{"formula": "orthorhombic Ho2 Te5", "sg": "Cmcm", "xc": "rev-vdW-DF2", "area-averaged γ of the equilibrium crystal shape (ECS) [J m⁻²]": 0.34, "dominant facet family's share of the equilibrium crystal shape (ECS) area [%]": 54, "equilibrium morphology flatness": 2.58, "elongation of the equilibrium crystal habit": 1.01, "Wulff shape sphericity Ψ": 0.79, "5 nm particle formation energy [eV per atom]": -0.938}